Simulation summary

formula, system, functional, remark, "C 1s binding energy (referenced to the vacuum level of the adsorbate-free surface, calibrated to one measured line) [eV]"
amorphous Ta2O5 with 4.7 OH groups/nm², "C atom (in C2H5Al; bonded to 3 H and C) of the adsorbed product of the step O-H* + O-AlEt2* → (O)2AlEt* + C2H6 (earlier: AlEt3 monomer binds at O-H and loses Et as C2H6), surface coverage 0.79 nm⁻²", r²SCAN ΔSCF on r²SCAN+rVV10 geometries, "its lab check passed, but had no case like this; one small patch, and a learned potential made the glass; the surface is metastable, as it has a lower form; the product may have lower forms", 289.06